[r2SCAN+rVV10] Eu2Rb2OTe2 (I4/mmm) (remark: the magnetic order is undecided): site magnetic moment (max.) = 6.71 Bohr magnetons, magnetic polarization J = 0.72 T, modulus of the electron spin polarization P(E_F) = 100 %, FM stabilisation energy against the most favourable competing order = 0.0 meV per magnetic atom